Computed values

1. Ag2In3, (0001) thin film, thickness of about 12 Å, with substitution of the outermost In by Sb: DFT (LDA) (remark: doubtful) average DOS within approximately ±0.2 eV of the Fermi level 0.457 states/eV per atom
2. tetragonal PtCoGeSi(110) slab (#99), film 4.6 angstroms in thickness: DFT-PBEsol average DOS within approximately ±0.2 eV of the Fermi level 0.839 states/eV per atom
3. rhombohedral Sb(0001) slab (#166), film 18.4 angstroms in thickness: r2SCAN+D3(BJ) average DOS within approximately ±0.2 eV of the Fermi level 0.093 states/eV per atom
4. tetragonal rutile VO2(001) slab, film 5.6 angstroms in thickness: DFT-PBEsol average DOS within approximately ±0.2 eV of the Fermi level 0.491 states/eV per atom, spin polarization P close to the Fermi level 93.27 %, largest on-site spin moment 0.809 μ_B
5. CeAgCuGe2 (I-4m2): PBE+D3 average DOS within approximately ±0.2 eV of the Fermi level 0.239 states/eV per atom, spin polarization P close to the Fermi level -1.08 %, largest on-site spin moment 1.027 μ_B
6. AuCuSn2, (010) thin film, film thickness ca. 11 Å, {0001} surface in the underlying hexagonal setting, Pb substitution at the outermost Sn positions: DFT-r2SCAN average DOS within approximately ±0.2 eV of the Fermi level 0.509 states/eV per atom
7. L10 MnGa (P4/mmm): DFT-PBE average DOS within approximately ±0.2 eV of the Fermi level 0.470 states/eV per atom, average Fermi velocity 5.191 10⁵ m/s, spin polarization P close to the Fermi level -28.14 %, largest on-site spin moment 2.472 μ_B
8. tetragonal AuSbS2 (#99), 2D sheet, 3-layer-thick film: RPBE+D3 average DOS within approximately ±0.2 eV of the Fermi level 0.220 states/eV per atom
9. RuPtAuCu (Pmm2), (110) surface, 9.0 Å film: DFT-r2SCAN average DOS within approximately ±0.2 eV of the Fermi level 0.762 states/eV per atom, spin polarization P close to the Fermi level 2.42 %, largest on-site spin moment 1.212 μ_B
10. D019 Ti3Sn(0001) slab, film 4.7 angstroms in thickness: DFT-PBEsol average DOS within approximately ±0.2 eV of the Fermi level 1.959 states/eV per atom
11. orthorhombic WMoGe2Si2(010) slab (#38), film 4.6 angstroms in thickness: DFT-PBE average DOS within approximately ±0.2 eV of the Fermi level 0.693 states/eV per atom
12. Pd: DFT-r2SCAN average DOS within approximately ±0.2 eV of the Fermi level 1.991 states/eV per atom, average Fermi velocity 3.034 10⁵ m/s